Calculated properties

[BEEF-vdW on rev-vdW-DF2 geometries] anatase-type TiO2 with a clean exposed (101) plane, ordered monolayer of the carboxylic acid C7H5F9O2 (R-COOH → RCOO* + H*, R = 1H,1H,2H,2H-perfluorohexyl, H* on a surface anion), surface density 2.07 molecules per nm², 2 in each cell (remark: this kind of calculation missed its lab check; such changes were mostly too negative): ΔΦ (vacuum level shift, no band bending) = -0.40 eV